At the HSE06 on r2SCAN geometries level, an O atom (bonded to 3 Ga and 1 Zn; to 2 Ga and 1 Zn without the defect; 3.47 Å from the defect) at interstitial H (charge -1; as a hydroxyl; nearest metals Zn at 2.4 Å, Ga at 2.4 Å, Ga at 2.4 Å, Zn at 2.5 Å and Ga at 2.6 Å) in amorphous gallium zinc oxide with an atomic Ga:Zn ratio of 2:1 (remark: such values missed their lab check; a learned potential made the glass; metals trap two of the electrons; includes a lasting rearrangement of the glass) shows a ¹⁷O quadrupolar coupling constant C_Q of -1.85 MHz.
According to DFT-r2SCAN, the Br interstitial in tantalum nitride (TaN) (#189) (lowest-energy site, Br kicks out N and occupies its site, Br coordinated by 5 Ta and 4 N, host N displaced off-lattice, Br referenced to gas-phase Br<sub>2</sub>) (remark: not checked against measurements; the small cell strains the interstitial, raising its energy) has a solution energy without ZPE correction of 9.09 eV and a ZPE-corrected solution energy of 9.13 eV.
At the r2SCAN on r2SCAN+rVV10 geometries level, a C atom (bonded to 3 C and Ru) of intact adsorbed Ru(EtCp)2 on clean Mo(110) surface (coverage = 0.89/nm2) (remark: partly dissociated, with a bond stretched by over 18%) shows a ground-state Bader charge of C of 0.01 e, a Q<sub>Bader</sub> of C (final state, incl. core-hole charge) of -1.21 e and a gain in QTAIM electron population of the adsorbate due to the core hole (exaggerates the charge transfer) of 0.80.
According to DD-r2SCAN, a Mg–S defect pair (Mg<sub>In</sub>–S<sub>P</sub>) in indium phosphide (InP) (most favourable atomic arrangement for each defect charge) has a lowest eigenvalue of the elastic dipole tensor in charge state 0 (positive for lattice expansion) of -1.4 eV, a middle principal value of the elastic dipole tensor P<sub>ij</sub> at q = 0 (positive = expands the crystal) of -1.1 eV and a largest principal value of the elastic dipole tensor in charge state 0 (positive for lattice expansion) of -1.1 eV.
According to DFT-HSE06, P on O's site in beta-Ga2O3 (C2/m) (on the O site with 3 Ga neighbours at a mean 1.87 Å, net spin 1 μB at charge +2 and 0 μB at charge +1, in a metastable form at charge +2) (remark: one charge is never the lowest (negative U); such values missed their lab check) has a photoluminescence linewidth at 0 K for recombination of a conduction-band electron with the defect in charge state +2 of 0.56 eV.
According to rev-vdW-DF2 on r2SCAN+rVV10 geometries, one Ar atom in a-Ta<sub>3</sub>N<sub>5</sub> (remark: not checked against measurements; a learned potential made the glass; in some cells a lower path may be missing, or what the saddle joins is unconfirmed, or the barrier is only a lower bound for its path) has an activation energy for permeation, from the gas phase to the top of the easiest path through the glass (median of 5 cells) of 5.54 eV.
At the DFT-HSE06 level, a C–Ti defect pair (C<sub>N</sub>–Ti<sub>Al</sub>) in aluminum nitride (AlN) (charge +1, spin 1/2, about C3v symmetry, nucleus: N with 4 Al at 1.89 to 1.90 Å, 3.0 Å from the atom with the most spin, mean of 3 alike) shows an isotropic ¹⁴N hfcc of 4.15 MHz, a nitrogen-14 anisotropic hyperfine parameter (A∥ − a)/2 of 2.87 MHz, a C<sub>Q</sub>(¹⁴N) of 0.33 MHz, an asymmetry of the EFG tensor of 0.36, a spin-up minus spin-down electron count in the atom's Voronoi cell of 0.051 electrons and a PAW-sphere s spin population of the atom of 0.002 electrons.
At the r2SCAN+rVV10//rev-vdW-DF2 level, atomic I adsorbed on Si-terminated IrSi(011) (axes b < a < c) precovered with 8.3 I per nm² (periodic surface cell of 1.57 square nanometres) (remark: the same calculation in rev-vdW-DF2 missed its lab check on clean surfaces; the layer rearranges into a higher form than its reference, and a lower one may exist) shows a ΔE<sub>ads</sub> (negative for stable adsorption) of -1.15 eV and a change in E<sub>ads</sub> with respect to the pristine surface (positive = less strongly bound) of 1.52 eV.
According to optB86b-vdW, a bilayer of ZrSSe (S-Zr-Se from the bottom) in AbC AbC stacking (stacking listed bottom to top, anions in uppercase) (remark: not checked against measurements) has a theoretical energy gap of 0.56 eV.
According to DFT-HSE06, an N vacancy near the interface of SiO<sub>2</sub> on polar Al<sub>0.25</sub>Ga<sub>0.75</sub>N surfaces (3.2 Å into the Al0.25Ga0.75N from interface 2, the N face, (000-1), of Al0.25Ga0.75N against SiO2, at a site bonded to 2 Al + 2 Ga, Fermi level at the VBM of Al0.25Ga0.75N, against N2 molecules) (remark: one site in one model; includes a wider rearrangement of the stack; not converged with the cell's size; not checked against measurements) has a formation energy for a defect charge of +1 of 0.84 eV and a formation energy for a defect charge of 0 of 4.46 eV.
According to DFT-r2SCAN, a freestanding 1.2-nm-thick (10-10)-oriented thin film of tantalum disilicide (TaSi<sub>2</sub>) (#180) (atomic layers: 17, termination: Si on both faces, as-cut spacing to next Si layer: 0.66 Å, temperature: 300 K, transport direction: [1-210]) (remark: not checked against measurements) has a Sharvin conductance per unit width of 4.04 G₀/nm, a ballistic conductance per unit cross-sectional area of 0.262 ×10¹⁵ S/m², a ballistic conductance per unit area normalised by its bulk value of 0.702 and a CRTA conductivity divided by the bulk value at identical τ of 0.379.
According to one-shot HSE06 on r2SCAN+rVV10 orbitals and geometries, a slab model of the tetragonal HfO<sub>2</sub> (112) surface (P42/nmc, free-standing, 8 cation layers) (orientation given for a 3.6 × 3.6 × 5.2 Å bulk cell, each surface carrying 4 adsorbed H<sub>2</sub>O per 36 Å²) (remark: the same calculation in r2SCAN+rVV10 missed its lab check; it may have no barrier to the lower form; only metastable) has a surface energy (mean of both faces, relative to the crystal and free H2O at 0 K) of -0.41 J m-2.
At the DFT-HSE06 level, a Sr-on-Ga substitution in ordered Ga<sub>0.875</sub>Al<sub>0.125</sub>As (#216) (ordered alloy, 24g site, 4 As neighbours at a mean 2.46 Å) (remark: this charge state isn't settled) shows a nearest-neighbour distance d<sub>NN</sub> of Sr (neighbour: As), charge +1 of 2.83 Å and an off-centre displacement of the Sr atom at charge +1 of 1.04 Å.
At the DFT-HSE06 level, oxygen vacancy near the Si<sub>2</sub>N<sub>2</sub>O/Si(001) interface (at a depth of 1.9 Å in amorphous Si<sub>2</sub>N<sub>2</sub>O from interface 1, 2-fold coordinated by Si) (remark: one site in one model; this method missed its lab check) shows a U_eff = E(q+1) + E(q−1) − 2E(q) at q = +1 of -2.55 eV.
At the HSE06 ΔSCF on r2SCAN+rVV10 geometries level, an F atom (bonded to C; one of 3 alike) of intact adsorbed CF3COOH on pristine p(2×2)-reconstructed Ge(100) with buckled dimers (coverage = 0.78/nm2) shows a F 1s core-level binding energy (CLBE, from the surface's pre-adsorption vacuum level, aligned to one measured peak) of 692.33 eV.
According to one-shot HSE06 on r2SCAN+rVV10 orbitals and geometries, a slab model of the orthorhombic Pca21 ZrO<sub>2</sub> (111) surface (free-standing, 6 cation layers) (polar axis along c, 1×2 cell of 92 Å² with 2 Y on Zr sites in the middle layers, 1 O vacancy, and 2 each of OH⁻ added on the positive face and H⁺ on the negative face) (remark: not checked against measurements) has a doping reaction energy (reactant: bixbyite Y<sub>2</sub>O<sub>3</sub>, by-product: monoclinic ZrO<sub>2</sub>) of 0.487 eV per Y.
At the DFT-r2SCAN level, a Zn atom (bonded to 4 O at 1.87 to 1.99 Å) in amorphous gallium zinc oxide with an atomic Ga:Zn ratio of 1:1 (pristine, quenched model 6) (remark: such values missed their lab check; a learned potential made the glass) shows a ⁶⁷Zn NQCC (C_Q) of -16.5 MHz and an asymmetry η<sub>Q</sub> of the quadrupole coupling tensor of 0.35.
At the HSE06 on r2SCAN geometries level, an O atom (bonded to 2 Ga and 1 Zn at 1.88 to 1.98 Å) in amorphous InGaZnO_x (In/Ga/Zn molar ratio 2/3/1) (pristine, quenched model 8) (remark: such values missed their lab check; a learned potential made the glass) shows a ¹⁷O quadrupolar coupling constant C_Q of 5.37 MHz.
According to ωB97M-V//ωB97X-D3(BJ), the gas-phase dissociation MoO2Cl2(thf)⁺ (in loosely held pieces) → MoO2Cl2 + THF⁺ (thf: tetrahydrofuran) (remark: not checked against measurements) has an energy change on dissociation at 0 K of 0.43 eV.
At the DFT-PBEsol level, an isolated Co adatom on Pt(111) covered with 0.25 ML of I (remark: the added element's arrangement is assumed) shows a shortest distance to an Pt atom at the transition state of the lowest-barrier hop of 2.39 Å, an adatom height at the transition state of the easiest hop, relative to the clean surface's outermost atom of -0.36 Å, a Bader partial charge at the lowest-barrier hop's transition state of 0.51 e and an absolute Hirshfeld spin moment of the adatom at the saddle point of the easiest hop of 2.02 Bohr magnetons.
At the ωB97M-V/SMD//B3LYP-D4 level, the aqueous oxidation of the Ge-Si bond of GeH2(SiH3)-SiH3 (a cluster model of SiGe) by H2O2 (no further explicit waters, etchant at 1 mol/L, one-step oxidation) (remark: this method missed its lab check; ωB97M-V's barriers for Ge and SiGe are far above those from measured etch rates) shows an in vacuo electronic energy contribution to the free energy of activation at 25 °C of 173.1 kJ mol⁻¹, a continuum solvation contribution to ΔG‡ at 25 °C of -58.2 kJ mol⁻¹, a ΔZPVE term in ΔG‡ (25 °C) of 6.1 kJ mol⁻¹, a thermal enthalpy contribution to ΔG‡ at 25 °C of -0.1 kJ mol⁻¹ and a ΔG‡ − ΔH‡ at 25 °C (entropic term, −TΔS‡) of 38.1 kJ mol⁻¹.
According to r2SCAN with HSE06 band edges, the Ag interstitial in zinc-blende ZnS (remark: a lower state may be missing; a further charge may be stable) has a max. stable charge state q of 1 e and a q<sub>min</sub> (lowest stable charge state) of -1 e.
According to r2SCAN-D4//rev-vdW-DF2, solid Ga2(tmeda)(Me)6 (crystalline molecular solid, P21/c symmetry, primitive-cell Z = 2) (remark: the same calculation in rev-vdW-DF2 missed its lab check on differences between like compounds; melting and decomposition are ignored; this method overstates metal-organics' vapor pressures, on average over tenfold; a very soft mode may overstate the entropy and pressure) has a common logarithm of the equilibrium vapor pressure in Pa at 25 °C of -1.1 and a common logarithm of the equilibrium vapor pressure in Pa at 50 °C of 0.4.
According to r2SCAN-D4//ωB97X-D3(BJ), gaseous VCl3(NiPr2)⁺ (singlet, cation of: trichloro(diisopropylamido)vanadium) (remark: the ion is at best metastable) has a ΔE<sub>elec</sub>(triplet − singlet) of 0.80 eV.
At the DFT-PBEsol level, the band of the bend of OH bonded to Si (mixed with the bend of OH bonded to Mo; Mo-O stretch of O bonded to Mo; the higher in wavenumber of 2 such; one mode per cell) at the reacting site after the step O-MoOCl3* + H2O → O-MoOCl2(OH)* + HCl (earlier: MoOCl4 binds at O-H and loses Cl as HCl) on (101)-oriented alpha-cristobalite SiO<sub>2</sub> with 4.9 Q3 Si-OH surface sites per nm² (slab model with a cell area of 1.6 nm²) (remark: not checked against measurements; the product may have lower forms; rough, from few k-points) shows an IR intensity per cell summed over both in-plane directions of 180 km/mol.
According to r2SCAN with a full core hole, an O atom (neighbours Ga at 1.86 Å (which has 4 O), Ga at 1.92 Å (4 O), Ga at 1.95 Å (3 O); 2.98 Å from the defect) at an O vacancy (charge 0; the missing O was bonded to 2 Ga and 1 Zn; nearest metals Ga at 1.6 Å, Ga at 1.7 Å, Zn at 1.8 Å, Ga at 3.7 Å and Zn at 3.9 Å) in amorphous InGaZnO_x (In/Ga/Zn molar ratio 1/3/2) (remark: such values missed their lab check; a learned potential made the glass) has an O K-edge absorption onset shift relative to the same atom without the defect of -0.60 eV and an O K-edge absorption centroid shift relative to the same atom without the defect of 0.03 eV.
According to B3LYP-D4/C-PCM, TS2 (Ga(OH)<sub>2</sub>(H<sub>2</sub>O)-AsH<sub>2</sub> + HCl, Ga–As cleavage, GaAs cluster model, aq.) (3 further explicit waters, etchant at 1 mol/L, its parts already together, a path on which the metal first binds the new group; at this point: H transfer) has a Ga–As(leaving group) distance of 2.439 Å and an imaginary frequency magnitude of 998 cm^-1.
According to r2SCAN on HSE06 geometries, a Ca–Si defect pair (Ca<sub>Y</sub>–Si<sub>Y</sub>) in cubic yttrium oxide (#206) (charge -1, spin 1/2, on the Y site with 6 O at a mean 2.28 Å and the Y site with 6 O at a mean 2.28 Å, about C1 symmetry, nucleus: O with 4 Y at 2.21 to 2.30 Å, 4.18 Å from the atom with the most spin) (remark: this charge is never the stable one) has a spin-up minus spin-down electron count in the atom's Voronoi cell of 0.059 electrons.
According to r2SCAN+rVV10, (0001)-oriented wurtzite Al<sub>0.67</sub>Sc<sub>0.33</sub>N between short-circuited titanium-terminated TiN(111) electrodes (8 cation planes thick, ordered alloy with zigzag chains of the rarer cation, rock-salt TiN strained to fit the film, abrupt single-domain model, polarized from bottom to top, with one added N atom in the layer of cation plane 6 from the bottom, one per 55 Å², neutral cell, planes counted from the interface that the polarization points away from) (remark: not checked against measurements; the electrode is strained by up to 5.6%) has a local density of states at the Fermi energy in cation plane 1 of 0.073 per eV per cation, a local density of states at the Fermi energy in cation plane 2 of 0.0068 per eV per cation, a local density of states at the Fermi energy in cation plane 3 of 0.00082 per eV per cation, a local density of states at the Fermi energy in cation plane 4 of 0.00019 per eV per cation, a local density of states at the Fermi energy in cation plane 5 of 0.00079 per eV per cation and a local density of states at the Fermi energy in cation plane 6 of 0.0022 per eV per cation.
At the RPBE on rescaled r2SCAN geometries level, Br bound to a monovacancy in palladium (Pd) (#225) (vacancies in thermal equilibrium, Br<sub>2</sub> partial pressure of 1 bar, neglecting compound formation) (remark: not checked against measurements; run without spin, though r2SCAN would give the crystal moments) shows a log10 of the bromine solubility (atoms per host atom) at 100 °C of -23.1, a log10 of the bromine solubility (atoms per host atom) at 400 °C of -14.3 and a log10 of the bromine solubility (atoms per host atom) at 800 °C of -10.1.
According to r2SCAN on r2SCAN+rVV10 geometries, an N atom (in C6H18N3Zr; bonded to 2 C and Zr, and to Ti of the surface; one of 2 alike) of the adsorbed product of the step Zr(NMe2)4 → Zr(NMe2)3* + NMe2* on bare TiN(100) surface (coverage = 0.86/nm2) (remark: the program warned about the relaxation's electronic state; the product may have lower forms; the hole is probably overscreened in this small cell) has a Q<sub>Bader</sub> of N (final state, incl. core-hole charge) of -1.23 e and a gain in QTAIM electron population of the adsorbate due to the core hole (exaggerates the charge transfer) of 0.67.
According to rev-vdW-DF2, the band of the Al-O stretch of O bonded to Al, Ga and Zn (mixed with the skeletal bend at Ga bonded to five O; one mode per cell) at the reacting site before the step O-AlMe(OiPr)* + H2O → O-Al(OH)(OiPr)* + CH4 (earlier: AlMe2(OiPr) monomer binds at O-H and loses Me as CH4) on amorphous InGaZnO<sub>4</sub> with a surface OH density of 6.9 nm⁻² (slab model with a cell area of 1.2 nm²) (remark: one small patch, and a learned potential made the glass) has an average bond length for the stretching mode of 1.775 Å.